| crystal | space group | system | theory | remark | ionization potential (IP) [eV] |
|---|---|---|---|---|---|
| Ag2Al2TeSe3 | C2 | (110) surface, ending in Ag over Se, from the bulk band edges | r2SCAN+rVV10 | - | 5.60 |
| α-Y2Si2O7(01-1) surface | - | terminated by 3 O over O, from the bulk band edges | r2SCAN meta-GGA | - | 7.66 |
| monoclinic CsNbP2O8(101) surface | C2/m, No. 12 | terminated by O over O and 2 O, from the bulk band edges | r2SCAN meta-GGA | - | 7.94 |
| monoclinic CdCu2SiTe2S2(110) surface | C2, No. 5 | terminated by a half-occupied layer of Te over Cu, from the bulk band edges | r2SCAN meta-GGA | - | 5.26 |
| K2PtCl6-type ZrRb2Cl6(110) surface | - | terminated by a half-occupied layer of Cl over Rb2ZrCl2, from the bulk band edges | HSE06 hybrid DFT | - | 8.23 |
| stannite-type CdCu2SiTe4(101) surface | - | terminated by a half-occupied layer of Cd over Te, from the bulk band edges | r2SCAN+rVV10 | - | 4.78 |
| triclinic C8H7NdO9(010) surface | P-1, No. 2 | terminated by Nd over HO3, from the bulk band edges | HSE06 hybrid DFT | 4f levels left out | 6.85 |
| cubic GaIn3O6(110) surface | Ia-3, No. 206 | terminated by InO2 over O, from the bulk band edges | r2SCAN meta-GGA | - | 6.73 |